Computed values

crystal & symmetry & theory & result & measured \\
\hline
BaZnGe$_3$ & I$\bar{4}$m2, tetragonal & PBEsol & mass density 6.20 g cm⁻³; density of states at the Fermi level 0.29 per eV per atom & - \\
Ti4O7 & C2/m & r2SCAN+rVV10 & mass density 4.32 g cm⁻³; cohesion energy 6.88 eV atom⁻¹; density of states at the Fermi level 0.295 per eV per atom & Ti4O7 (room-temperature triclinic, P-1): density = 4.32 g/cm³ (298 K, X-ray density); Ti4O7 (triclinic, P-1): cohesive energy = 6.5843 eV per atom (0 K) \\
PdSeS & P$\bar{3}$m1, trigonal & r2SCAN+rVV10 & mass density 6.44 g cm⁻³; cohesion energy 3.68 eV atom⁻¹; density of states at the Fermi level 0.351 per eV per atom & - \\
RbHI$_2$ & I4/mcm, tetragonal & r2SCAN+rVV10 & mass density 3.90 g cm⁻³; cohesion energy 2.39 eV atom⁻¹ & - \\
MgPd2Sn & I4/mmm & r2SCAN & mass density 8.83 g cm⁻³; decomposition energy ΔE$_d$ (compound minus competing phases) 11 meV atom⁻¹; cohesion energy 3.95 eV atom⁻¹; density of states at the Fermi level 0.29 per eV per atom & - \\
LiAuGa$_2$ & Fm$\bar{3}$m, cubic & r2SCAN & mass density 9.06 g cm⁻³; decomposition energy ΔE$_d$ (compound minus competing phases) 99 meV atom⁻¹; cohesion energy 2.96 eV atom⁻¹; density of states at the Fermi level 0.23 per eV per atom & - \\
Ca$_2$MgNi$_3$N$_3$ & Amm2, orthorhombic & r2SCAN & mass density 4.16 g cm⁻³; cohesion energy 4.41 eV atom⁻¹; density of states at the Fermi level 0.364 per eV per atom & - \\
In$_4$AsTe$_4$I & Pmm2, orthorhombic & PBE & mass density 5.15 g cm⁻³; decomposition energy ΔE$_d$ (compound minus competing phases) 48 meV atom⁻¹; cohesion energy 2.62 eV atom⁻¹; density of states at the Fermi level 0.02 per eV per atom & - \\
Na$_2$ZnBr$_4$ & Pc, monoclinic & r2SCAN+rVV10 & mass density 3.43 g cm⁻³; cohesion energy 2.81 eV atom⁻¹ & - \\
Na$_2$Sr(CO$_3$)$_2$ & R$\bar{3}$, rhombohedral & r2SCAN & mass density 2.98 g cm⁻³; decomposition energy ΔE$_d$ (compound minus competing phases) 37 meV atom⁻¹; cohesion energy 5.40 eV atom⁻¹ & - \\
Si$_{17}$N$_{21}$ & C2/m, monoclinic & r2SCAN & mass density 3.05 g cm⁻³; decomposition energy ΔE$_d$ (compound minus competing phases) 45 meV atom⁻¹; cohesion energy 5.93 eV atom⁻¹ & - \\
BaPt$_3$Se$_4$ & P4/m, tetragonal & r2SCAN & mass density 9.29 g cm⁻³; decomposition energy ΔE$_d$ (compound minus competing phases) 20 meV atom⁻¹; cohesion energy 4.53 eV atom⁻¹ & - \\